| Formula | Symmetry | Functional | Shear modulus [GPa] | Young's modulus [GPa] | measured |
|---|---|---|---|---|---|
| monoclinic H2HfO3 | P2_1/c, No. 14 | r2SCAN meta-GGA | 58 | 142 | - |
| tetragonal AlCo4Fe5 | P4/mmm, No. 123 | r2SCAN meta-GGA | 96 | 245 | - |
| orthorhombic B6Re2Ti5 | Cmmm, No. 65 | r2SCAN meta-GGA | 187 | 453 | - |
| tetragonal Al2Mg5Te8 | I-4m2, No. 119 | r2SCAN+rVV10 | 15 | 39 | - |
| hexagonal MgOSc3 | P6_3/mmc, No. 194 | r2SCAN meta-GGA | 63 | 151 | - |
| YZr4N2 | R-3m | r2SCAN meta-GGA | 67 | 172 | - |
| cubic NZr | - | r2SCAN meta-GGA | 157 | 392 | shear modulus = 157 GPa (cubic rocksalt), Young's modulus = 510 GPa (fcc) |
| hexagonal B2OSc2 | P6_3/mmc, No. 194 | r2SCAN meta-GGA | 165 | 384 | - |